FeNiAs (P-62m), spins 120° order | WC | calculated band-gap energy 0.00 eV
Hf2Ni2AlAs (I-42d), -1% uniaxial deformation along [001] | DD-r2SCANH | calculated band-gap energy 0.82 eV
Mg2PbZnTe4 (Pm), +1.5% uniaxial deformation along [100] | DFT (PBEsol) | calculated band-gap energy 0.63 eV
6R-tantalum disulfide, biaxial ε∥ = -1.5%, (0001) plane | rev-vdW-DF2 | calculated band-gap energy 0.00 eV
Ti3Ru2In3 (P-62m) | LAK | calculated band-gap energy 0.00 eV
CrZn3Se4 (P-43m), spins alternating (110) planes | HSE06 hybrid DFT | calculated band-gap energy 0.00 eV
KBi2NbS6 (C2/m) | LC-ωPBE | calculated band-gap energy 6.13 eV
Mn2Pt3Al (P4mm) | DFT (PBEsol) | calculated band-gap energy 0.00 eV
ZrTiSnS6 (P3m1) | r2SCAN0 | calculated band-gap energy 2.19 eV
LiLa2NbO6 (P21/c), -0.5% uniaxial deformation along [001] | HSE06 hybrid DFT | calculated band-gap energy 5.07 eV
Ni4AgCu (Amm2) | HISS | calculated band-gap energy 0.00 eV
C7H4Cl2O (P21) | HSE06+D3 | calculated band-gap energy 3.81 eV